DFT (PBE) gives a two-dimensional (2D) nanosheet of Br2Fe (using the CuBr2 cell parameters) (remark: doubtful: it relaxed to a cell whose proportions differ from the given one's by over 8%) a wavenumber of the lowest-lying optical phonon at the Brillouin zone centre (negative if imaginary) of 72.68 1/cm.

MACE-MPA-0 (machine-learned potential) gives Al2GaP3 in No. 8 a volume of 20.9 A^3/atom.

DFT (PBE) gives MnCoPtNi in Pmmm a d_max from Ni to its first coordination shell of 2.625 Å.

DFT (PBE) predicts that HfN in No. 194 (+1.5% equibiaxial strain in (0001)) (remark: doubtful: the k-mesh, or the interpolation on it, may be too coarse) has a density of states within about 0.2 eV of the Fermi energy of 0.246 states/eV per atom and a Fermi velocity averaged over the Fermi surface of 5.203 10⁵ m/s.

LAK predicts that BaHf2O6Sn in No. 123 has a computed energy band gap of 3.39 eV.

SevenNet-0 (machine-learned potential) gives Ag2AlGaO4 in No. 7 a volume of 13.7 A^3/atom.

DFT (PBE) gives HfSi5C4Ge2 in Pmm2 a d_max from Ge to its first coordination shell of 2.406 Å.

r2SCAN meta-GGA gives ZrSiC2 in P63mc an E_f of -0.14 eV atom⁻¹.